Simulation summary

rhombohedral SbSiTe₃ (#148)
functional: r2SCAN+SOC
remark: The undoped crystal's own electrons and holes change the coefficient by 10 μV/K or more up to 10¹⁸ per cm³ at 600 K and up to 10¹⁹ at 900 K, and the second set's often at heavier doping and lower temperature too. Those values hang on the gap, and on giving electrons and holes the same relaxation time. r2SCAN usually makes a gap too narrow. HSE06 gives these bands a gap of 0.66 eV
equilibrium electron-hole pair density of the undoped crystal at 300 K: 2.5e+14 cm^-3
equilibrium electron-hole pair density of the undoped crystal at 600 K: 1.4e+17 cm^-3
equilibrium electron-hole pair density of the undoped crystal at 900 K: 2e+18 cm^-3